antiperovskite Ti₃AlN, +3% uniaxial strain along [110]; DFT (PBEsol) (remark: without LO-TO splitting); highest-frequency Γ mode without LO–TO splitting: 680 1/cm
NaMgP (P6₃mc, No. 186), +2.25% biaxial strain in the (0001) plane; r2SCAN meta-GGA; calculated E_g (direct): 1.469 eV
RbGeBrI₂ (Cm, No. 8), +3.6% uniaxial strain along [001]; PET-OMat-S (machine-learned potential); volume: 45.4 Å³/atom
InAlO₃ (P6₃/mmc, No. 194), -1% uniaxial strain along [0001]; DFT-LDA; calculated bandgap energy: 2.29 eV